Computed values

- 4H-silicon carbide, Au-for-Si substitution, 4H crystal, h site of the Si sublattice, uncharged defect, spin 2S = 3: r²SCAN radial distance R of the 3 nearest C atoms from Au 2.12 Å, force constant k of the Au–C stretch (3 nearest C atoms) 6.4 eV/Å², distance between Au and its 4th closest C neighbour 2.14 Å, bond-stretching force constant k between Au and its 4th closest C atom 5.9 eV/Å²